{"formula": "Ga0.489Al0.511Sb", "sg": "F-43m", "case": "random alloy", "xc": "r2SCAN+rVV10", "⟨dNN(Ga–Sb)⟩ [Å]": 2.65, "⟨dNN(Al–Sb)⟩ [Å]": 2.66}
{"formula": "SrIn1.5Y0.5O4", "sg": "Pnma", "case": "random alloy", "xc": "r2SCAN", "⟨dNN(In–O)⟩ [Å]": 2.21, "⟨dNN(Y–O)⟩ [Å]": 2.27}
{"formula": "V0.25Hf0.75B2", "sg": "P6/mmm", "case": "random alloy", "xc": "r2SCAN", "⟨dNN(V–B)⟩ [Å]": 2.44, "⟨dNN(Hf–B)⟩ [Å]": 2.48}
{"formula": "SnS0.5Se0.5", "sg": "Pnma", "case": "random alloy", "xc": "r2SCAN+rVV10", "⟨dNN(Sn–S)⟩ [Å]": 2.64, "⟨dNN(Sn–Se)⟩ [Å]": 2.76}
{"formula": "Ni0.75Mn0.25O", "sg": "Fm-3m", "case": "random alloy", "xc": "r2SCAN+U", "⟨dNN(Ni–O)⟩ [Å]": 2.11, "⟨dNN(Mn–O)⟩ [Å]": 2.17}
{"formula": "Y0.5La0.5B6", "sg": "Pm-3m", "case": "random alloy", "xc": "r2SCAN", "⟨dNN(Y–B)⟩ [Å]": 3.02, "⟨dNN(La–B)⟩ [Å]": 3.03}
{"formula": "AgGa0.733Al0.267O2", "sg": "R-3m", "case": "random alloy", "xc": "r2SCAN", "⟨dNN(Ga–O)⟩ [Å]": 1.99, "⟨dNN(Al–O)⟩ [Å]": 1.93}
{"formula": "Ba0.733Sr0.267S3", "sg": "P-42_1m", "case": "random alloy", "xc": "r2SCAN+rVV10", "⟨dNN(Ba–S)⟩ [Å]": 3.35, "⟨dNN(Sr–S)⟩ [Å]": 3.30}